Calculated properties

At the HSE06 level, Be(Si)-Oᵢ in 4H-silicon carbide (P6₃mc) (most stable geometry for each charge state) (remark: its two charges lie on unlike sites or axes; a charge isn't stable at this strain; not checked against measurements) shows a (0/-1) charge transition level above the VBM at -2% biaxial strain in the (001) plane of 1.583 eV.